r2SCAN ΔSCF gives an In atom (with a share of the trapped electrons; neighbours O at 2.11, 2.19, 2.24 and 2.30 Å; nearest metal Ga at 2.62 Å; 3.51 Å from the defect) at an O vacancy holding one H (charge -1; as H on metal; the missing O was bonded to 3 Ga; nearest metals Ga at 1.9 Å, Ga at 2.1 Å, Ga at 2.2 Å, Ga at 3.2 Å and Ga at 3.3 Å) in a-In-Ga-O (cation ratio In:Ga = 1:5) (remark: not checked against measurements; a learned potential made the glass; metals trap two of the electrons, and in HSE06 such forms are almost never as stable as charge +1; without the cell's charged background, about 0.2 eV higher per unit of positive charge) a core-level In 3d binding-energy shift (relative to its element's mean in the defect-free film) of -0.79 eV.